With r²SCAN+rVV10, we obtain for tetragonal LaAgOSe (P4/nmm) a mass density of 7.20 g/cm^3, an energy relative to competing phases of -47 meV per atom and a cohesive energy of the solid of 5.48 eV atom⁻¹.

Calculations on hexagonal MgNi3B2 (P6422) with r2SCAN meta-GGA yield a mass density of 6.26 g/cm^3, an energy relative to competing phases of -118 meV per atom, a cohesive energy of the solid of 5.07 eV atom⁻¹ and a N(E_F) of 0.21 per eV per atom.

With r²SCANh, we obtain for anti-Th3P4-type La4Sb3 a mass density of 6.68 g/cm^3 and an energy relative to competing phases of 23 meV per atom.

With r2SCAN meta-GGA, we obtain for orthorhombic LaNi2PtB (Imma) a mass density of 9.80 g/cm^3, an energy relative to competing phases of 43 meV per atom, a cohesive energy of the solid of 5.69 eV atom⁻¹ and a N(E_F) of 0.51 per eV per atom.